Calculations on La(Hf) in monoclinic hafnium oxide (overall spin moment 1 μB when the defect charge is 0, 0 μB when it is -1) with DFT-r2SCAN (remark: such values missed their lab check) yield an effective phonon energy (charge 0, along the 0/-1 configuration coordinate) of 21 meV, a relaxation energy (charge -1, from the geometry of charge 0) of 1.20 eV, a Huang Rhys factor (charge -1, from the geometry of charge 0) of 37, an effective phonon energy (charge -1, along the 0/-1 configuration coordinate) of 27 meV and an emission width at 0 K (electron capture at charge 0) of 0.56 eV.